DFT results

Ag6Au5Ga, (001) slab, ~12 Å slab cut parallel to {110} of the tetragonal parent structure, with Li occupying the outermost Ag sites by HSE06 → work function 3.82 eV
C2SbSc4Te in P-6m2, (11-20)-oriented surface, 8.6 Å thick film by r2SCAN+SOC (remark: doubtful: it includes the strain energy of another functional's geometry) → surface energy 1.21 J/m²
Ge7Si3Sn2 in Cm by HSE06 → formation energy 0.10 eV per atom
VSeSH in Pm by MACE-MPA-0+D3(BJ) (machine-learned potential) → bulk modulus 43 GPa
GeKNO in Pca21, (100)-oriented surface, 14.4 Å thick film by PET-OMat-S (machine-learned potential) → surface energy 0.76 J/m²
C4NbSi2W in P3m1, neutral tungsten-site vacancy, 32-atom supercell by PBEsol → density of states within about 0.4 eV of the Fermi level 0.296 states/eV per atom
Bi3S2Te in P-3m1, neutral sulfur-site vacancy (6-fold site), 48-atom supercell by HISS → calculated widest gap near the Fermi level 0.295 eV, calculated gap between filled and empty levels 0.295 eV
barium bismuth oxide in R3, neutral barium-site vacancy (site 2 of 2), vs. pure elements, 30 atoms/cell by PBEsol+D3(BJ) (remark: doubtful: it includes the strain energy of another functional's geometry) → formation energy 7.30 eV
ordered Ga1.5Al0.5NAs in Cm, (010)-oriented surface, 8.9 Å thick film by MS0 → ionization energy 4.74 eV
Ir5TaW4 in P4/mmm by optB88-vdW → density of states within about 0.2 eV of the Fermi level 0.541 states/eV per atom
AuCsSe2Te in C2/c by OFR2 → calculated smallest direct gap 1.501 eV
Sr4ZnCdGe4O2S12 in P-4 by PBEsol → shear modulus (Hill average) 21.29 GPa, Young's modulus (Hill average) 55.41 GPa, highest zone-centre vibration of the computed cell 654.0 cm⁻¹, energy of mixing from Sr2ZnGe2OS6 and Sr2CdGe2OS6 in the P-421m structure 0.793 meV/atom, Poisson's ratio (Hill average) 0.302, longitudinal speed of sound in a polycrystal 4.489 km/s
AgSrTe3V in P21/m, (001)-oriented surface, 9.4 Å thick film by mBEEF → magnetic moment 0.33 μB per atom
CNNb2 in Cmc21, sulfur incorporated on the nitrogen sublattice, 1 of 8 replaced by PBEsol → density of states within about 0.4 eV of the Fermi level 0.489 states/eV per atom
B3Be3F4NaO9Sr3 in R3m by DD-r2SCANH → calculated widest gap near the Fermi level 9.245 eV, calculated gap between filled and empty levels 9.245 eV
LuSn2Zn in P4/nmm by PBEsol → volume 21.6 Å³ per atom
Sc4Zr5 in I4/mmm, (110) surface, 20.2 Å film by PBEsol → surface energy 1.25 J/m²
AlGaInN3 in Cc by evGW@r2SCAN → onset of strong absorption (10 per μm) 3.876 eV, reflectance at 589 nm 15.55 %, refractive index at 589 nm 2.303, extinction coefficient at 589 nm 0.000, refractive index at 193 nm 2.758, extinction coefficient at 193 nm 0.718
Ir3Zn2 in R-3m, gallium incorporated on the zinc sublattice, 1 of 14 replaced by r2SCAN+SOC → density of states within about 0.4 eV of the Fermi level 0.588 states/eV per atom
Co3OsV4 in Im-3m by LDA → density of states within about 0.4 eV of the Fermi level 1.312 states/eV per atom, spin polarisation near the Fermi level 15.99 %, shear modulus (Hill average) 70.12 GPa, Young's modulus (Hill average) 193.2 GPa, highest zone-centre vibration of the computed cell 317.4 cm⁻¹, largest spin moment on one atom 1.170 μB
RbLiBr2 in Immm, (100) surface, 8.5 Å film by r2SCAN+D3(BJ) → electron affinity 1.54 eV
Fr2PtH2 in I4/mmm by HISS → calculated band gap 2.18 eV
AgCu2Sb2Sr in P-3m1, (10-10)-oriented surface, 7.6 Å thick film by r2SCAN → work function 4.70 eV
Cd2GaLiS2Se2 in Fmm2 by PBEsol → mean electronic relative permittivity 6.106, long-wavelength refractive index (mean over directions) 2.471